Computed values

r²SCAN predicts that ScNi2Rh (P4/mmm) has a log moment slope with log volume of 1.94 and a hydrostatic bulk modulus of 168 GPa.

r²SCAN gives Ca2MnIr3 (R-3m) a log moment slope with log volume of 0.77 and a hydrostatic bulk modulus of 137 GPa.

r²SCAN gives Sn3La5 (P6_3/mcm, hexagonal) a log moment slope with log volume of 0.31 and a hydrostatic bulk modulus of 46.9 GPa.

r²SCAN gives GaLa3Si3 (Imm2, orthorhombic) a log moment slope with log volume of -0.19 and a hydrostatic bulk modulus of 74.5 GPa.

r²SCAN gives Ta6MnC3S6 (C2/m, monoclinic) a log moment slope with log volume of 0.17 and a hydrostatic bulk modulus of 98.1 GPa.

r2SCAN+U gives PaCrGe2O8 (I-4m2, tetragonal) a log moment slope with log volume of 0.27 and a hydrostatic bulk modulus of 185 GPa.

r²SCAN gives β-ZnNi (Pm-3m, cubic) a log moment slope with log volume of 2.46 and a hydrostatic bulk modulus of 169 GPa.

r²SCAN predicts that AlV2 (I4/mmm, tetragonal) has a log moment slope with log volume of 14.1 and a hydrostatic bulk modulus of 125 GPa.

r²SCAN predicts that Rh2VTa (P4/mmm, tetragonal) has a log moment slope with log volume of 2.39 and a hydrostatic bulk modulus of 231 GPa.

r²SCAN predicts that Fe5Mn2 (P-1, triclinic) has a log moment slope with log volume of 0.78 and a hydrostatic bulk modulus of 121 GPa.

r²SCAN gives ZnCrY2C (P4/mmm, tetragonal) a log moment slope with log volume of 0.80 and a hydrostatic bulk modulus of 91.0 GPa.

r²SCAN gives Ru3FeTa4 (I4/mmm, tetragonal) a log moment slope with log volume of 1.93 and a hydrostatic bulk modulus of 254 GPa.